HSE06 predicts that a complex of an O interstitial and an O interstitial in polar orthorhombic hafnium dioxide (space group No. 29) (charge -1, spin 1/2, about C1 symmetry, nucleus: O with 3 Hf at 2.03 to 2.29 Å, 4.03 Å from the atom with the most spin) (remark: this charge is never the stable one; the electron may be partly the host's own) has a ¹⁷O HFC principal value A_ii (lowest in magnitude) of 0.28 MHz, an oxygen-17 hyperfine interaction tensor eigenvalue with the middle absolute value of 0.36 MHz, a ¹⁷O A-tensor eigenvalue of largest magnitude of -13.3 MHz and a core-polarisation term of the isotropic ¹⁷O HFCC of 3.61 MHz.
r²SCAN ΔSCF on r²SCAN+rVV10 geometries gives a C atom (in C8H24N4Ta; bonded to 3 H and N; one of 8 alike) of the adsorbed product of the step Ta(NMe2)5 → Ta(NMe2)4* + NMe2* on bare Ge(100), with buckled dimers (p(2×2)) (coverage 0.78 per nm²) (remark: its lab check passed, but had no case like this; the product may have lower forms) a binding energy E_b of the carbon 1s level with respect to the vacuum level of the surface without adsorbates (calibrated to one measured line) of 290.82 eV.
r²SCAN predicts that a complex of Sn on the Ga site and S on the As site in zinc-blende gallium monoarsenide (space group No. 216) (q = 0) has a mean Bader charge on 2 Ga atoms at 5.9 Å from the defect centre of 0.67 e.
r²SCAN+rVV10//rev-vdW-DF2 gives BH₂F adsorbed on the Rh (100) facet (remark: the same calculation in rev-vdW-DF2 missed its lab check on binding energies; some starts fell apart, so it may be short-lived) a ΔG_ads (harmonic approximation, 200 °C, 10 Pa) of 0.77 eV, a ΔG_ads (harmonic approximation, 300 °C, 10 Pa) of 0.95 eV and a ΔG_ads (harmonic approximation, 400 °C, 10 Pa) of 1.12 eV.